Simulation summary

## Bi2O2Se (bismuth oxyselenide) [No. 139], (101) facet, 3.7 Å thick film
PET-OMAD-S (machine-learned potential) results
surface energy: 0.4 J/m²